First-principles data

With rev-vdW-DF2, we obtain for Co2Al9 in No. 14 a harmonic enthalpy of formation at 298 K of -0.333 eV/atom.
Calculations on C54 titanium disilicide in No. 70 with r2SCAN+rVV10//rev-vdW-DF2 yield a harmonic enthalpy of formation at 298 K of -0.561 eV/atom.